[r2SCAN + T-matrix and Boltzmann transport] 4H-SiC (P63mc), Ni on Si's site, 4H polytype, hexagonal (h) Si site, charge -2, 2 unpaired electrons, no free-carrier scattering, 1e20 defects/cm³, averaged over directions (remark: this method missed its lab check on dopants that give free carriers; the defect's scattering is probably a little low; leaves out scattering by the defect's spin or reorientation): κL (300 K, boundary MFP 20 nm) = 23.9 W/m-K, κL (300 K, boundary MFP 100 nm) = 48.3 W/m-K, κL (300 K, boundary MFP 1000 nm) = 81.5 W/m-K
[PBEsol (partly with r2SCAN force constants) + T-matrix and Boltzmann transport] corundum-type gallium oxide, Si at an interstitial site, q = +4, without phonon-carrier scattering, orientational average (remark: the same calculation in r2SCAN missed its lab check on dopants that give free carriers; the defect's scattering is probably a little low): 300 K lattice thermal conductivity at a defect density of 1E17 cm-3 = 15.2 W/m-K, κph (T = 300 K, n_def = 1 × 10¹⁸ cm⁻³) = 15.2 W/m-K, 300 K lattice thermal conductivity at a defect density of 1E19 cm-3 = 14.5 W/m-K, κph (T = 300 K, N_def = 1 × 10²⁰ cm⁻³) = 11.0 W/m-K, lattice thermal conductivity κL (300 K, 1e21 defects/cm³) = 5.54 W/m-K